Computed values

zinc-blende BSb; PBEsol (remark: without LO-TO splitting); highest Γ-point phonon frequency 594 1/cm
hcp Fe; PBEsol (remark: without LO-TO splitting); highest Γ-point phonon frequency 341 1/cm